Calculated properties

1. CaB$_{2}$PtO$_{6}$ (space group No. 148), (10$\bar{1}$0) biaxial strain, ε = +0.5%: SevenNet-l3i5 (machine-learned potential) atomic volume 11.1 Å3/atom
2. Ti3SiC4 (space group P-43m): SevenNet-l3i5 (machine-learned potential) atomic volume 12.6 Å3/atom